DFT results

- SrTiO3 (10-11) [R-3], 17.8 Å thick: PBEsol surface energy σ 0.70 J/m2
- Nb4GeSe8 (001) [F-43m], 15.6 Å thick: r2SCAN+SOC (remark: doubtful: it includes the strain energy of another functional's geometry) surface energy σ 0.25 J/m2
- BaSr4Zn (110) [P4/mmm], 8.5 Å thick: HSE06 (remark: doubtful: it includes the strain energy of another functional's geometry) surface energy σ 0.34 J/m2
- Pt5Sn (100) [C2/m], 4.2 Å thick: MACE-MPA-0 (machine-learned potential) surface energy σ 1.76 J/m2
- Rh3Cu7 (110) [C2/m], 14.1 Å thick: PBEsol surface energy σ 2.18 J/m2
- Y3PdIn2Al3 [P-62m], (10-10) surface, 6.2 Å film: PET-OMat-S (machine-learned potential) surface energy σ 1.00 J/m2
- Sc2Ge2Se5 (010) [Cm], 8.2 Å thick: HISS (remark: doubtful: it includes the strain energy of another functional's geometry) surface energy σ 0.27 J/m2
- Pt6Ni5Al [C2/m], (100) surface, 12.9 Å film: EAM (force field) surface energy σ 2.40 J/m2
- Ba5AuAg4 (110) [P4/mmm], 5.6 Å thick: r2SCAN+rVV10 surface energy σ 0.53 J/m2
- MoCoGa (110) [F-43m], 9.8 Å thick: PBEsol surface energy σ 2.75 J/m2
- BaLa2Zn3 [P4/mmm], (110) surface, 10.7 Å film: PBEsol surface energy σ 0.71 J/m2
- Lu2MoO6 (101) [I-42m], 7.7 Å thick: PET-MAD-S 1.6 (machine-learned potential) surface energy σ 0.74 J/m2